crystal, system, functional, remark, ¹⁷O NMR quadrupolar coupling parameter C_Q [MHz], ηQ
InGaZnO4 in the amorphous state, "O atom (bonded to 1 Ga and 2 Zn; 2.72 Å from the defect) at interstitial H (charge -1; as H on metal; nearest metals Ga at 1.6 Å, Zn at 2.9 Å, Ga at 3.2 Å, In at 3.2 Å and Ga at 3.3 Å)", r2SCAN, such values missed their lab check; a learned potential made the glass; usually not the lowest form at this charge, 5.39, 0.22